Calculated properties

strontium molybdate (100) surface in Cmcm, 3.8 Å slab / HSE06 / mean nearest-neighbour (NN) spacing 1.875 Å / distance between the top and bottom atomic planes of the slab 2.671 Å / shortest interatomic distance 1.734 Å
BiInSe3 in Pnma / GAM / CBM effective mass 0.39 m₀